DFT results

| crystal | system | functional | remark | ideal coercive field from the steepest point of the switching energy profile, forward [MV/cm] | intrinsic E_c from the steepest slope of the path (backward) [MV/cm] |
|---|---|---|---|---|---|
| polar orthorhombic (Pca21) Hf0.5Zr0.5O2 with Y on 6.25% of the cation sites, Ge on 3.12% of the cation sites and compensating vacancies on 1.56% of the O sites | stress-free, one quasi-random Zr15Hf14Y2GeO63 cell, uniform polarization reversal through the tetragonal structure | GGA-PBEsol | the same calculation in r2SCAN+rVV10 missed its lab check; real films switch at far lower fields | 8.5 | 6.4 |
| La–Sc co-doped polar o-phase Hf₀.₅Zr₀.₅O₂ (Pca2_1) with La on 3.12% and Sc on 3.12% of cation sites, compensated by vacancies on 1.56% of O sites | σ = 0, Hf₁₅Zr₁₅LaScO₆₃ SQS (one configuration), homogeneous P reversal through Pbcm, O anions traversing the metal planes | r²SCAN+rVV10 | this method missed its lab check; real films switch at far lower fields | 16.1 | 16.4 |
| Mo-substituted orthorhombic Pca2_1 HfO₂ (Mo on 6.25% of cation sites) compensated by vacancies on 3.12% of cation sites | σ = 0, Hf₂₉Mo₂O₆₄ SQS (one configuration), homogeneous P reversal through Pbcm, O anions traversing the metal planes | r²SCAN+rVV10 | this method missed its lab check; real films switch at far lower fields | 19.0 | 22.3 |
| cation-deficient wurtzite Al₀.₆₇Sc₀.₃₃N with 4.17% of cation sites vacant to compensate Si on 12.5% of cation sites | stress-free, single Al₂₄Sc₁₆Si₆N₄₈ special quasirandom structure, collective polarization reversal through the hexagonal-BN-like intermediate | LDA | the same calculation in r2SCAN+rVV10 missed its lab check; real films switch at far lower fields | 12.3 | 12.3 |